DFT results

formula, system, method, remark, result
c-indium oxide, "W replacing In, indium site of C2 point symmetry, charge q = +3, scattering from mobile carriers omitted, [defect] = 1 × 10²⁶ m⁻³", PBEsol (partly with r²SCAN force constants) + T-matrix and Boltzmann transport, the same calculation in r2SCAN missed its lab check on dopants that give free carriers; the defect's scattering is probably a little low, mode-averaged phonon-defect scattering rate at ν = 0.5 THz 0.094 ns⁻¹; mode-averaged phonon-defect scattering rate at ν = 1 THz 1.4 ns⁻¹; mode-averaged phonon-defect scattering rate at ν = 1.5 THz 7.8 ns⁻¹; mode-averaged phonon-defect scattering rate at ν = 2 THz 37 ns⁻¹; mode-averaged phonon-defect scattering rate at ν = 3 THz 130 ns⁻¹; mode-averaged phonon-defect scattering rate at ν = 4 THz 120 ns⁻¹
vacancy on the Ru sublattice at the Al-terminated (111) surface of CsCl-type RuAl, "non-reconstructed surface, lowest-γ termination", r²SCAN + transition-state theory with r²SCAN vibrations, this method missed its lab check on pure metals' adatoms; this ideal face wouldn't be stable in equilibrium; uses lower magnetic states in which it wasn't relaxed, log₁₀(Dd / cm² s⁻¹) at 300 °C -20.3
"initially bare Mo(110), after adsorbing 3.6 N per nm²", 0.84 nm² cell, r²SCAN+rVV10, -, Q_Bader (mean) of added N bound to 3 Mo -1.29 e; mean N-Mo bond length for added N bonded to 3 Mo 2.016 angstrom
the aqueous cleavage of the Si-O bond of Si(OH)F2-OSiH3 (a cluster model of SiO2) by F⁻ with NH4⁺, "3 further explicit waters, etchant at 1 mol/L, its parts already together, associative path", ωB97M-V/SMD//B3LYP-D4, this method missed its lab check, Int3 adduct free energy vs. free reactants (25 °C) 27.3 kJ mol⁻¹; Gibbs energy ΔG of the post-reactive complex relative to the reactants at infinite separation (25 °C) -7.6 kJ mol⁻¹